Simulation summary

r2SCAN meta-GGA gives an O atom (neighbours Zn at 1.99 Å (which has 4 O), In at 2.04 Å (4 O), In at 2.10 Å (5 O); 2.31 Å from the defect) at an O vacancy (charge +2; the missing O was bonded to 2 In, 1 Ga and 1 Zn; nearest metals In at 2.3 Å, Zn at 2.4 Å, In at 2.4 Å, Ga at 2.7 Å and Zn at 3.2 Å) in amorphous InGaZnO₄ quenched at 3 K/ps (remark: such values missed their lab check; a learned potential made the glass) a ¹⁷O quadrupole coupling C_Q (eQV_zz/h) of 6.91 MHz and an EFG asymmetry parameter η of 0.20.